First-principles data

| formula | case | theory | remark | result |
|---|---|---|---|---|
| Ir(111) slab with a p(2×2) array of O adatoms in threefold fcc positions (¼ monolayer) | Cl atom (in Cl4Mo; bonded to Mo, and to Ir of the surface; Cl-Mo 2.50 Å, Cl-surface Ir 2.40 Å; one of 2 alike) of reacted MoCl5 (split into Cl4Mo (on Ir and O) and Cl (on Ir)), surface coverage 0.98 nm⁻² | RPBE ΔSCF on r2SCAN+rVV10 geometries | its lab check passed, but had no case like this; other products may be lower | core-level Cl 2p3/2 binding energy (from the Fermi level, calibrated to one measured line) 198.17 eV |
| distorted, bare (100) slab of cubic TaN | Cl atom (bonded to Ta of the surface; one of 2 alike) of reacted SOCl2 (split into OS (on Ta) and 2 × Cl (on Ta)), surface coverage 0.65 nm⁻² | RPBE ΔSCF on r2SCAN+rVV10 geometries | its lab check passed, but had no case like this; the thin slab distorts; the surface is metastable, as it has a lower form; the slab is probably too thin, so it may be 0.4 eV off; other products may be lower | core-level Cl 2p3/2 binding energy (from the Fermi level, calibrated to one measured line) 198.33 eV |
| fluorinated m-HfO2(001) with 7.6 bridging F/nm² | Cl atom (bonded to Ti, and to Hf of the surface; one of 2 alike) of intact adsorbed TiCl4, surface coverage 0.95 nm⁻² | PBEsol ΔSCF on r2SCAN+rVV10 geometries | its lab check passed, but had no case like this; one of several forms of this termination; the surface is metastable, as it has a lower form | core-level Cl 2p3/2 binding energy (from the vacuum level of the adsorbate-free surface, calibrated to one measured line) 204.57 eV |
| Cl-terminated Si(100)-(2×1) (one Cl per dimer atom) | surface Cl atom (bonded to Zn of the adsorbate; 2.7 Å above the adsorbate-free surface's top heavy atom) beside reacted ZnMe2 (split into CH3ClZn (with Cl from the slab, with no bond to the surface) and CH3 (on Si)), surface coverage 0.85 nm⁻² | PBEsol ΔSCF on r2SCAN+rVV10 geometries | its lab check passed, but had no case like this; other products may be lower | core-level Cl 2p3/2 binding energy (from the vacuum level of the adsorbate-free surface, calibrated to one measured line) 204.21 eV |